{"formula": "CsAuF6", "sg": "R-3", "xc": "optB86b-vdW", "remark": "doubtful", "hole mass (harmonic mean over directions) [m_e]": 6.208}
{"formula": "tetragonal YCdAsO", "sg": "P4/nmm", "case": "on the lattice of YZnAsO", "xc": "PBEsol", "hole mass (harmonic mean over directions) [m_e]": 0.284, "shear modulus (Hill average) [GPa]": 55.65, "Young's modulus (Hill average) [GPa]": 143.9, "elastic constant C11 [GPa]": 223.4, "elastic constant C12 [GPa]": 92.83}
{"formula": "trigonal RaAs₂O₆", "sg": "P3̄1m", "xc": "PBEsol", "hole mass (harmonic mean over directions) [m_e]": 2.135}
{"formula": "C14H8N2", "sg": "P21", "case": "at 1.5 GPa", "xc": "TASK", "remark": "doubtful: this method may have relaxed the cell to another structure than the given one", "hole mass (harmonic mean over directions) [m_e]": 2.151}
{"formula": "monoclinic SnPtO₄", "sg": "P2/m", "xc": "PBEsol", "hole mass (harmonic mean over directions) [m_e]": 1.921, "shear modulus (Hill average) [GPa]": 89.83, "Young's modulus (Hill average) [GPa]": 233.4, "Poisson's ratio (Hill average)": 0.299, "longitudinal speed of sound in a polycrystal [km/s]": 5.864}
{"formula": "C5H4Br2OS2", "sg": "C2/c", "case": "at 1 GPa", "xc": "GLLB-SC", "hole mass (harmonic mean over directions) [m_e]": 1.036}
{"formula": "triclinic Mg₃Zn₃S₅Se", "sg": "P1", "case": "+1.2% uniaxial strain along [100]", "xc": "r²SCAN", "hole mass (harmonic mean over directions) [m_e]": 0.577, "energy relative to the unstrained cell [meV/atom]": 0.650, "uniaxial stress, positive in tension [GPa]": 0.852}
{"formula": "triclinic C₄H₅N₃O₂", "sg": "P1", "case": "at 6 GPa", "xc": "BLYP+D3", "hole mass (harmonic mean over directions) [m_e]": 1.482}